Task: estimate the B2GP-PLYP-D3(BJ)//ωB97X-D3(BJ) result for Ni⁻ production from gas-phase NiBr by electron attachment with Br atom loss (remark: not checked against measurements; includes a large, rough spin-orbit shift).
Answer: thermochemical onset at 0 K 2.38 eV

Task: estimate the r2SCAN-D4//ωB97X-D3(BJ) result for the gas-phase ion-pair formation e⁻ + ZnF(NH2) → Zn(NH2)⁺ + F⁻ + e⁻ (remark: not checked against measurements).
Answer: thermochemical onset at 0 K 10.20 eV

Task: estimate the B2GP-PLYP-D3(BJ)//ωB97X-D3(BJ) result for the gas-phase dissociative ionization e⁻ + BEtCl → BCl⁺ + C2H5 + 2 e⁻ (remark: not checked against measurements).
Answer: thermochemical onset at 0 K 12.42 eV

Q: What does r2SCAN-D4//ωB97X-D3(BJ) give for the gas-phase dissociative ionization e⁻ + c-C4H2F6 → C4HF6 (SMILES FC1(F)[CH]C(F)(F)C1(F)F) + H⁺ + 2 e⁻ (parent molecule: 1,1,2,2,3,3-hexafluorocyclobutane)?
A: The thermochemical onset at 0 K is 17.79 eV.

Task: estimate the B2GP-PLYP-D3(BJ)//ωB97X-D3(BJ) result for the gas-phase dissociative electron attachment e⁻ + Htriaz → CH3CHNNNHCH(CH3)2⁻ + CH3 (parent molecule: 1,3-diisopropyltriazene) (remark: not checked against measurements).
Answer: thermochemical onset at 0 K 2.24 eV

Task: estimate the ωB97M-V//ωB97X-D3(BJ) result for dissociative ionization of gaseous RhO₃ into RhO₂ + O⁺ + 2 e⁻ by electron impact (remark: not checked against measurements; unsure, as CCSD(T) disagrees; the double hybrid and the other functionals disagree; spin-contaminated).
Answer: thermochemical onset at 0 K 16.64 eV

Task: estimate the B2GP-PLYP-D3(BJ)//ωB97X-D3(BJ) result for dissociative ionization of gaseous SbH₂Br into SbH₂ + Br⁺ + 2 e⁻ by electron impact (remark: not checked against measurements).
Answer: thermochemical onset at 0 K 14.34 eV

Task: estimate the PBE0-D3(BJ)//ωB97X-D3(BJ) result for dissociative ionization of gaseous CBr₃I into CBr₃ + I⁺ + 2 e⁻ by electron impact.
Answer: thermochemical onset at 0 K 11.92 eV

Task: estimate the B2GP-PLYP-D3(BJ)//ωB97X-D3(BJ) result for the gas-phase dissociative ionization e⁻ + RuCpCl → RuCp + Cl⁺ + 2 e⁻ (remark: not checked against measurements).
Answer: thermochemical onset at 0 K 17.90 eV

Task: estimate the r2SCAN-D4//ωB97X-D3(BJ) result for fragmentation of a free MgH molecule into Mg⁺ + H⁻ by inelastic electron scattering (remark: not checked against measurements).
Answer: thermochemical onset at 0 K 8.22 eV

Task: estimate the CCSD(T)//ωB97X-D3(BJ) result for dissociative electron attachment to gas-phase SiFI yielding SiF⁻ + I (remark: not checked against measurements).
Answer: thermochemical onset at 0 K 2.19 eV

Q: What does PBE0-D3(BJ)//ωB97X-D3(BJ) give for the gas-phase dissociative electron attachment e⁻ + PCl2(OiPr) → PCl(OiPr) + Cl⁻ (remark: not checked against measurements)?
A: The thermochemical onset at 0 K is 0.02 eV.

Q: What does r2SCAN-D4//ωB97X-D3(BJ) give for the gas-phase ion-pair formation e⁻ + TeH(SiMe3) → Te(SiMe3)⁺ + H⁻ + e⁻ (remark: not checked against measurements)?
A: The thermochemical onset at 0 K is 9.90 eV.

Q: What does CCSD(T)//ωB97X-D3(BJ) give for the dissociative (e,2e) ionization of gas-phase AlCl(SH) to SH⁺ and neutral AlCl (remark: not checked against measurements)?
A: The thermochemical onset at 0 K is 12.32 eV.

Q: What does r2SCAN-D4//ωB97X-D3(BJ) give for the gas-phase dissociative electron attachment e⁻ + AlMe(nPr) → Al(nPr) + CH3⁻ (remark: not checked against measurements)?
A: The thermochemical onset at 0 K is 2.18 eV.

Q: What does r2SCAN-D4//ωB97X-D3(BJ) give for the gas-phase dissociative ionization e⁻ + Si(OH)(OMe)2 → Si(OMe)2 + OH⁺ + 2 e⁻ (remark: not checked against measurements)?
A: The thermochemical onset at 0 K is 16.55 eV.

Q: What does r2SCAN-D4//ωB97X-D3(BJ) give for the gas-phase dissociative ionization e⁻ + Ti(iPr)(OMe)3 → Ti(OMe)3⁺ + iPr + 2 e⁻ (remark: not checked against measurements)?
A: The thermochemical onset at 0 K is 8.50 eV.

Task: estimate the r2SCAN-D4//ωB97X-D3(BJ) result for dissociative electron attachment to gas-phase Ga(OH₂) giving Ga⁻ + H₂O (remark: not checked against measurements; an atom's spin-orbit lowering may be too small).
Answer: thermochemical onset at 0 K -0.18 eV

Q: What does r2SCAN-D4//ωB97X-D3(BJ) give for dissociative electron attachment to gas-phase RuI₂(CO)₃ yielding RuI(CO)₃⁻ + I (remark: not checked against measurements)?
A: The thermochemical onset at 0 K is -0.97 eV.

Q: What does r2SCAN-D4//ωB97X-D3(BJ) give for the IrH(CO)₂⁻ + CO⁺ ion-pair channel of gas-phase IrH(CO)₃ under electron impact (remark: not checked against measurements)?
A: The thermochemical onset at 0 K is 14.16 eV.

Q: What does B2GP-PLYP-D3(BJ)//ωB97X-D3(BJ) give for the gas-phase dissociative electron attachment e⁻ + HfCl3(SMe) → HfCl3⁻ + SMe (remark: not checked against measurements)?
A: The thermochemical onset at 0 K is 2.63 eV.

Q: What does PBE0-D3(BJ)//ωB97X-D3(BJ) give for the gas-phase DEA pathway of TiCl₂(NH₂)₂ with TiCl₂(NH₂)⁻ as the ionic fragment and NH₂ as the neutral fragment (remark: not checked against measurements)?
A: The thermochemical onset at 0 K is 2.10 eV.

Task: estimate the r2SCAN-D4//ωB97X-D3(BJ) result for the gas-phase ion-pair formation e⁻ + PCl2(NCO) → PCl(NCO)⁺ + Cl⁻ + e⁻ (remark: not checked against measurements).
Answer: thermochemical onset at 0 K 7.97 eV

Task: estimate the PBE0-D3(BJ)//ωB97X-D3(BJ) result for the gas-phase dissociative ionization e⁻ + SnMe2(OH) → SnMe2⁺ + OH + 2 e⁻ (remark: not checked against measurements).
Answer: thermochemical onset at 0 K 10.37 eV

Q: What does ωB97M-V//ωB97X-D3(BJ) give for the gas-phase dissociative electron attachment e⁻ + IrOCl → IrCl + O⁻ (remark: not checked against measurements; unsure, as CCSD(T) disagrees)?
A: The thermochemical onset at 0 K is 3.46 eV.

Task: estimate the CCSD(T)//ωB97X-D3(BJ) result for the gas-phase ion-pair formation e⁻ + SiMe4 → SiMe3⁺ + CH3⁻ + e⁻ (remark: not checked against measurements).
Answer: thermochemical onset at 0 K 10.14 eV

Q: What does PBE0-D3(BJ)//ωB97X-D3(BJ) give for dissociative electron attachment to gas-phase MoCl₂(CO) yielding MoCl(CO)⁻ + Cl (remark: not checked against measurements; a ground state's spin is unsure)?
A: The thermochemical onset at 0 K is 2.10 eV.

Task: estimate the PBE0-D3(BJ)//ωB97X-D3(BJ) result for the gas-phase ion-pair formation e⁻ + Nb(NtBu)(NEt2) → Nb(NEt2)⁺ (rearranged) + NtBu⁻ + e⁻ (remark: not checked against measurements; a ground state's spin is unsure).
Answer: thermochemical onset at 0 K 10.40 eV

Task: estimate the r2SCAN-D4//ωB97X-D3(BJ) result for the gas-phase dissociative ionization e⁻ + AlMe2Ph → AlMe2⁺ + Ph + 2 e⁻ (remark: not checked against measurements).
Answer: thermochemical onset at 0 K 9.97 eV

Task: estimate the ωB97M-V//ωB97X-D3(BJ) result for the gas-phase dissociative electron attachment e⁻ + LaCp3 → LaCp2 + Cp⁻ (remark: not checked against measurements).
Answer: thermochemical onset at 0 K 2.60 eV

Task: estimate the B2GP-PLYP-D3(BJ)//ωB97X-D3(BJ) result for the gas-phase ion-pair formation e⁻ + SnCl2(OEt) → SnCl2⁻ + OEt⁺ (rearranged) + e⁻ (remark: not checked against measurements).
Answer: thermochemical onset at 0 K 6.04 eV

Q: What does r2SCAN-D4//ωB97X-D3(BJ) give for the gas-phase dipolar dissociation e⁻ + [MgF₂]2 → MgF₂⁺ + MgF₂⁻ + e⁻ (remark: not checked against measurements)?
A: The thermochemical onset at 0 K is 13.95 eV.